Computed values

Ce-doped polar orthorhombic HfO₂ (Pca2₁) with Ce on 6.25% of cation sites, lattice-matched to the polar phase's (001) plane under 0% biaxial strain, own minimum-energy orientation, cation disorder from a single Hf₃₀Ce₂O₆₄ SQS by r²SCAN+rVV10 (remark: not checked against measurements) -> shortest edge of the pseudocubic cell 5.046 Å, middle edge of the pseudocubic cell 5.073 Å, longest edge of the pseudocubic cell 5.252 Å